Simulation summary

Compound	Space group	System	Method	Remark	Result
Sn-substituted perovskite SrHfO3 (2 Sn on Hf sites per 8 formula units)	-	one special quasirandom structure, stress-free geometry, space group P21/m, pseudocubic a ≤ b ≤ c, mechanically clamped single domain at 0 K	r2SCAN+rVV10 with PBEsol's Born charges and ε∞	this method missed its lab check	mean static relative permittivity 23.6; static ε_r (E ∥ a) 24.7; ε_b(0) 23.1; c-axis static dielectric constant 23.1
Mn substituting for Si at the coincidence interface of C54 TiSi2(001) with two sheets of graphene	-	one solute atom per 0.59 nm² of interface, 1:4 surface-cell coincidence, in-plane rotation of 0.1°, in-plane strains of -2.8% and -3.4% in the graphene, a the shortest and c the longest lattice vector	RPBE+D4	the same calculation in r2SCAN missed its lab check; an idealized interface, with no sites tried inside the graphene; the fracture surfaces are metastable	free-surface minus interface segregation energy per solute atom (Rice-Wang, negative = embrittling), with the solute on the TiSi2 fracture surface 0.38 eV
AlAs:Se (F-43m, N_Se = 6.8×10²⁰ cm⁻³, 3.12% of As sites)	-	periodically doped with neutral impurities, r2SCAN cell parameters from before doping, excluding SOC	r2SCAN meta-GGA	the same calculation in HSE06 missed its lab check	computed energy gap change due to doping, between the band edges of host character 0.014 eV
amorphous gallium zinc oxide with an atomic Ga:Zn ratio of 1:2	-	O atom (bonded to 1 Ga and 2 Zn; 2.84 Å from the defect) at an O vacancy holding one H (charge +1; as H on metal; the missing O was bonded to 1 Ga and 3 Zn; nearest metals Zn at 1.7 Å, Zn at 2.3 Å, Zn at 2.5 Å, Zn at 2.6 Å and Ga at 3.3 Å)	r2SCAN meta-GGA	not checked against measurements; a learned potential made the glass; includes a lasting rearrangement of the glass; without the cell's charged background, about 0.2 eV higher per unit of positive charge; with the core hole its sign may differ	initial-state contribution to the O 1s binding energy shift from the average over O atoms in the defect-free film -0.08 eV; initial-state O 1s core-level binding energy shift relative to the same atom in the defect-free structure 0.18 eV
cubic Y2O3	-	Ca dopant on an Y site (Ca_Y), charge 0, spin 1/2, on the Y site with 6 O at a mean 2.28 Å, about C1 symmetry, nucleus: O with 4 Y at 2.27 to 2.35 Å, 2.82 Å from the atom with the most spin	HSE06 hybrid DFT	a lower, rearranged state exists	isotropic hyperfine interaction with the oxygen-17 nucleus -9.06 MHz; axial component of the ¹⁷O hyperfine tensor, (A∥ − A_iso)/2 -12.5 MHz; ¹⁷O quadrupole coupling constant -1.76 MHz; asymmetry parameter of the electric-field-gradient (EFG) tensor 0.21; atomic spin population (Voronoi partitioning) 0.073 electrons; s-orbital spin population in the atom's PAW sphere 0.002 electrons
reaction SiH4* → SiH3* + H* on Si-terminated MnP-type RhSi(011) (axes b < a < c) precovered with 4.4 CH2CHCH2 per nm²	-	surface cell area 1.58 nm²	rev-vdW-DF2	not checked against measurements	reaction energy relative to isolated adsorbed species, without coadsorbate interactions -0.94 eV
perovskite BaTiO3 with 1 Zn and 2 Ta both substituting for Ti per 8 formula units	-	minimum-energy configuration among those sampled, fully optimized, Cm symmetry, a ≤ b ≤ c in pseudocubic notation	DFT-LDA	not checked against measurements; includes local shifts around the defects	average Ti polar off-centering along a 0.074 Å; average polar shift of Ti in the b direction 0.074 Å; polar displacement parallel to c averaged over titanium sites 0.055 Å
4H-SiC	P63mc	Ti on Si's site next to interstitial H, 4H polytype, charge 0, spin 1/2, on the quasi-cubic site of Si, about Cs symmetry, nucleus: H with 1 C at 1.12 Å and 1 Ti at 1.78 Å, part of the defect, 1.78 Å from the atom with the most spin	r2SCAN on HSE06 geometries	this charge is never the stable one	A_iso(¹H) 10.9 MHz; ¹H dipolar hyperfine coupling T (A∥ = a_iso + 2T) 14.6 MHz; atomic spin population (Voronoi partitioning) 0.055 electrons
amorphous indium gallium oxide with an atomic In:Ga ratio of 1:5	-	Ga atom (with a share of the trapped electrons; neighbours O at 1.85, 1.89 and 1.95 Å; nearest metal In at 2.53 Å; 4.82 Å from the defect) at interstitial H (charge -1; as a hydroxyl; nearest metals Ga at 2.2 Å, Ga at 2.4 Å, In at 2.7 Å, In at 3.0 Å and Ga at 3.2 Å)	r2SCAN meta-GGA	such values missed their lab check; a learned potential made the glass; metals trap two of the electrons, and in HSE06 such forms are almost never as stable as charge +1; includes a lasting rearrangement of the glass; the sign means little, as η is near 1	C_Q (e²qQ/h) of ⁷¹Ga 18.9 MHz; EFG tensor asymmetry 0.89
amorphous InGaZnO_x (In/Ga/Zn molar ratio 5/1/3)	-	O atom (neighbours Zn at 2.03 Å (which has 5 O), Zn at 2.06 Å (5 O), In at 2.08 Å (5 O), In at 2.32 Å (5 O)), non-defective cell, melt-quench realization 6, spectrum broadened by 1 eV, photon energies calibrated using the experimental ZnO peak	LAK with a full core hole on r2SCAN geometries	such values missed their lab check; a learned potential made the glass	O K-edge XANES onset energy at σ = 0.25 Mb 531.28 eV; center of gravity of the O K-edge absorption from 528 to 548 eV 538.52 eV; position of the 1st of 4 absorption peaks at the O K edge 533.5 eV; energy position of oxygen K-edge XANES peak 2 of 4 537.5 eV; hν at O K-edge XAS peak 3 of 4 539.5 eV; oxygen K-edge absorption peak energy (4th of 4 peaks) 544.5 eV
β-Ga2O3	C2/m	Ca on Ga's site next to In on Ga's site, charge 0, spin 1/2, on the Ga site with 6 O at a mean 2.00 Å and the Ga site with 6 O at a mean 2.00 Å, about C1 symmetry, nucleus: Ga with 4 O at 1.81 to 1.90 Å, 1.9 Å from the atom with the most spin	PBEsol on HSE06 geometries	-	⁶⁹Ga quadrupolar coupling constant C_Q 27.6 MHz; atomic spin population (Voronoi partitioning) -0.003 electrons
gaseous AlCl2(hfac)	-	name: dichloro(hexafluoroacetylacetonato)aluminium	G0W0@ωB97X-D3(BJ)//ωB97X-D3(BJ)	-	binding energy of the occupied level numbered 1 from the HOMO, degenerate sets counted once 11.2 eV